Simulation summary

DFT (PBEsol) gives C2 Ta1 Zr1 (R-3m) a logarithmic average phonon frequency ω_log of 32.8 meV, a clean-limit London penetration depth of 40 nm, a clean-limit coherence length of 273 nm, a relative spread of the superconducting gap Δk across the Fermi surface of 27 % and a product λ⟨ω²⟩ of EPC constant and mean square phonon frequency of 1199 meV².
DFT (PBEsol) predicts that ScPd2Be2Al (Cmmm) has a logarithmic average phonon frequency ω_log of 21.1 meV, a clean-limit London penetration depth of 45 nm, a clean-limit coherence length of 118 nm, a relative spread of the superconducting gap Δk across the Fermi surface of 70 % and a product λ⟨ω²⟩ of EPC constant and mean square phonon frequency of 437 meV².
DFT (PBEsol) gives ZrRh6Si4 (P-6m2) a logarithmic average phonon frequency ω_log of 18.6 meV and a product λ⟨ω²⟩ of EPC constant and mean square phonon frequency of 154 meV².
DFT (PBEsol) gives Al1 Mo1 Nb2 (P42/mmc) a logarithmic average phonon frequency ω_log of 14.3 meV, a clean-limit London penetration depth of 92 nm, a clean-limit coherence length of 6 nm, a relative spread of the superconducting gap Δk across the Fermi surface of 50 % and a product λ⟨ω²⟩ of EPC constant and mean square phonon frequency of 481 meV².
DFT (PBEsol) gives As1 Pd1 S1 (Pmn21) a logarithmic average phonon frequency ω_log of 18.8 meV, a clean-limit London penetration depth of 58 nm, a clean-limit coherence length of 228 nm, a relative spread of the superconducting gap Δk across the Fermi surface of 40 % and a product λ⟨ω²⟩ of EPC constant and mean square phonon frequency of 306 meV².
DFT (PBEsol) predicts that Na2CuAu3 (R-3m) has a logarithmic average phonon frequency ω_log of 9.7 meV and a product λ⟨ω²⟩ of EPC constant and mean square phonon frequency of 29 meV².
DFT (PBEsol) predicts that Cu2ZrIn (Fm-3m) has a logarithmic average phonon frequency ω_log of 13.1 meV and a product λ⟨ω²⟩ of EPC constant and mean square phonon frequency of 72 meV².
DFT (PBEsol) predicts that Tc2 Zr1 (Fd-3m) has a logarithmic average phonon frequency ω_log of 13.5 meV, a clean-limit London penetration depth of 61 nm, a clean-limit coherence length of 8 nm, a relative spread of the superconducting gap Δk across the Fermi surface of 30 % and a product λ⟨ω²⟩ of EPC constant and mean square phonon frequency of 412 meV².
DFT (PBEsol) predicts that rock salt hafnium(III) nitride (Fm-3m) has a logarithmic average phonon frequency ω_log of 25.7 meV, a clean-limit London penetration depth of 28 nm, a clean-limit coherence length of 122 nm, a relative spread of the superconducting gap Δk across the Fermi surface of 44 % and a product λ⟨ω²⟩ of EPC constant and mean square phonon frequency of 1095 meV².
DFT (PBEsol) gives B2 Nb2 Ti1 (P4/mbm) a logarithmic average phonon frequency ω_log of 30.9 meV, a clean-limit London penetration depth of 52 nm, a clean-limit coherence length of 835 nm and a product λ⟨ω²⟩ of EPC constant and mean square phonon frequency of 527 meV².
DFT (PBEsol) predicts that Ca1 Li2 (Fd-3m) has a logarithmic average phonon frequency ω_log of 19.1 meV, a product λ⟨ω²⟩ of EPC constant and mean square phonon frequency of 133 meV² and a thermodynamic critical field μ₀H_c(T = 0 K) of 0 mT.
DFT (PBEsol) gives Nb3 Re1 Ru2 (P-3m1) a logarithmic average phonon frequency ω_log of 8.4 meV, a clean-limit London penetration depth of 87 nm, a clean-limit coherence length of 3 nm, a relative spread of the superconducting gap Δk across the Fermi surface of 31 % and a product λ⟨ω²⟩ of EPC constant and mean square phonon frequency of 430 meV².